Calculated properties

[DFT-r2SCAN] Fe on Ga's site with added H near the interface of Si3N4 on the polar faces of GaN, in the GaN, 3.2 Å away from interface 1 with Si₃N₄, gallium face (0001) (remark: one site in one model; its depth differs with its charge; this method missed its lab check): N-H bond length (charge state 0) = 1.032 Å, harmonic N-H stretch wavenumber (charge state 0) = 3229 cm-1, anharmonic N-H stretch wavenumber (charge state 0) = 3041 cm-1, harmonic N-D stretch wavenumber (charge state 0) = 2359 cm-1, anharmonic N-D stretch wavenumber (charge state 0) = 2259 cm-1
[DFT-r2SCAN] Fe on Ga's site with added H near the interface of SiO2 on the polar faces of GaN, in the GaN, 3.2 Å away from interface 1 with SiO₂, gallium face (0001) (remark: one site in one model; its depth differs with its charge; this method missed its lab check): N-H bond length (charge state 0) = 1.030 Å, harmonic N-H stretch wavenumber (charge state 0) = 3316 cm-1, anharmonic N-H stretch wavenumber (charge state 0) = 3163 cm-1, harmonic N-D stretch wavenumber (charge state 0) = 2423 cm-1, anharmonic N-D stretch wavenumber (charge state 0) = 2341 cm-1